Computed values

Compound & Space group & System & Functional & Remark & CBM effective mass [m0] \\
\hline
Ga$_3$ScO$_6$ & R3, #146 & - & PBEsol & - & 0.32 \\
Rb$_3$CsO$_4$ & C2, #5 & - & RPBE & - & 0.73 \\
BiAgKCsI$_4$Br$_2$ & I$\bar{4}$m2, #119 & - & PBEsol & - & 0.22 \\
Ga4AlP2As3 & R3m & - & optB88-vdW & - & 0.08 \\
Bi$_4$Se$_2$S$_3$Te & Cm, #8 & - & revTPSS & - & 0.18 \\
BaCaHfSnO6 & I-4 & - & PBEsol & - & 0.39 \\
AlScYN$_3$ & C2/m, #12 & - & PBE & - & 0.29 \\
CdCaC$_2$O$_6$ & P2$_1$/c, #14 & - & PBE & - & 0.82 \\
ZnMgSn$_6$O$_8$ & P1, #1 & - & PBEsol & - & 0.46 \\
Sr4Al3GaSi4H4 & P3m1 & - & PBEsol & doubtful: the gap is so narrow that the bands may be inverted & 0.29 \\
YCl$_3$ & C2/m, #12 & two-dimensional (2D) nanosheet, 1 layer & rSCAN & - & 1.70 \\
SnGeSeTe & Pmc2$_1$, #26 & - & LDA & doubtful & 0.16 \\
Ga$_9$InAl$_2$N$_{12}$ & Cm, #8 & - & rev-vdW-DF2 & - & 0.18 \\
TiPt2S2Se4 & Cm & sheet, 1 layer & r²SCAN+D3(BJ) & - & 0.87 \\
SnSi$_7$Ge$_8$ & F$\bar{4}$3m, #216 & - & PBE & - & 0.18 \\
HfNCl & Pmmn, #59 & two-dimensional (2D) nanosheet, 2 layers & PBE+D3(BJ) & - & 0.36 \\
Sc$_4$ZnMgSe$_8$ & F$\bar{4}$3m, #216 & - & PBEsol & - & 0.25 \\
ZrHfCl$_8$ & P2, #3 & - & PBE+D3(BJ) & doubtful & 6.65 \\
PbGeCl$_4$ & Pmn2$_1$, #31 & - & PBEsol & - & 0.71 \\
GeSb$_2$Se$_4$ & R3m, #160 & - & rev-vdW-DF2 & doubtful: the gap is so narrow that the bands may be inverted & 0.17 \\
ZrHf$_4$Se$_{10}$ & C2/m, #12 & - & r²SCAN & doubtful & 0.50 \\
TaLuO$_4$ & Pc, #7 & - & PBE & doubtful & 1.59 \\
Zn$_3$Si$_2$GeN$_6$ & C2/m, #12 & - & LDA & doubtful & 0.42 \\
MoWS$_2$Se$_2$ & Pm, #6 & two-dimensional (2D) nanosheet, 2 layers & GLLB-SC & - & 0.44 \\
Mo$_2$BiAgO$_8$ & I$\bar{4}$, #82 & - & PBE & - & 1.56 \\
In$_4$GaB$_3$Al$_2$Sb$_{10}$ & C2, #5 & - & r²SCAN & doubtful: the gap is so narrow that the bands may be inverted & 0.04 \\
GeC2O6 & C222 & - & revPBE+D3(BJ) & - & 0.74 \\
ZnHgMg$_2$Te$_4$ & C2, #5 & - & PBEsol+D3(BJ) & - & 0.12 \\
BaSr3In2Ta2O12 & I4mm & - & PBE & doubtful & 0.46 \\
Mg$_2$Ag$_4$Ge$_2$Te$_5$S$_3$ & P1, #1 & - & PBEsol & - & 0.19 \\
Sb4Se3Te3 & C2/m & sheet, 1 layer & PBE+D3 & - & 0.11 \\
Sb$_4$SeS$_3$I$_4$ & Pm, #6 & - & r²SCAN+rVV10 & - & 0.36 \\